Simulation summary

With transition-state theory on rev-vdW-DF2//r2SCAN+rVV10, we obtain for the reaction [C4H10O3P]* + Ru(dmbd)(CO)3 → [C4H10O3P]Ru(dmbd)(CO)2* + CO (Ru(dmbd)(CO)3 = tricarbonyl(2,3-dimethylbutadiene)ruthenium) at a full inhibitor layer of butylphosphonic acid (bound by BuPO3H2 + OH* → PC4H10O3* + H2O; 3.4 per nm²), less one molecule per cell, on non-crystalline SiO2 with 4.1 surface OH groups per square nanometer (1.45 nm² cell, gas at 10 Pa) (remark: not checked against measurements; one patch of a glass that a learned potential made; the reference layer relaxed to a lower form; the slab has a lower form; with estimated vibrations) a Arrhenius activation energy of desorption of the gaseous product (250 °C) of 0.17 eV and a log10 of the rate constant of desorption of the gaseous product in s⁻¹ (250 °C) of 11.5.